We ran r²SCAN+rVV10 on a gain peak (mostly the Si-H stretch of SiH3 bonded to Si; the lower in wavenumber of 2 such) in the infrared difference spectrum (after less before, reacting groups only, field normal to the surface, 20 cm-1 line width) of the step SiH3CH3(g) → SiH3* + CH3* (at two bonded surface atoms (bare Si and bare Si)) on Si(110) covered with hydrogen except at the reacting site (supercell cross-section 1.3 nm²) (remark: not checked against measurements; the product may have lower forms) and found that its gain in integrated IR intensity per cell, taken as that of one line of matching height is 30 km/mol.
When a gain peak (mostly the wag of CH2 bonded to C and O) in the infrared difference spectrum (after less before, reacting groups only, field normal to the surface, 20 cm-1 line width) of the step O-H* + Si(OEt)4 → O-Si(OEt)3* + EtOH on OH-terminated amorphous InGaZnO4 (6.9 OH nm⁻²) (supercell cross-section 1.2 nm²) is calculated with r²SCAN+rVV10 (remark: not checked against measurements; one small patch, and a learned potential made the glass; the product may have lower forms), the gain in integrated IR intensity per cell, taken as that of one line of matching height is 4.4 km/mol.
When a gain peak (mostly the bend of OH bonded to Si) in the infrared difference spectrum (after less before, reacting groups only, field normal to the surface, 20 cm-1 line width) of the step O-H* + SiMe3(NEt2) → O-SiMe2(NEt2)* + CH4 on OH-terminated amorphous SiO2 (4.1 OH nm⁻²) (supercell cross-section 1.5 nm²) is calculated with r²SCAN+rVV10 (remark: not checked against measurements; one small patch, and a learned potential made the glass; the product may have lower forms), the gain in integrated IR intensity per cell, taken as that of one line of matching height is 33 km/mol.